When orthorhombic Sr2CaGa2Ge2 [Immm, #71] is calculated with DFT (r2SCAN), the interband contribution to ε_2 at 0.5 eV is 2.8, the interband contribution to ε_2 at 0.75 eV is 4.3, the interband contribution to ε_2 at 1 eV is 8.6, the interband contribution to ε_2 at 1.25 eV is 12, the interband contribution to ε_2 at 1.5 eV is 11 and the interband contribution to ε_2 at 2 eV is 13.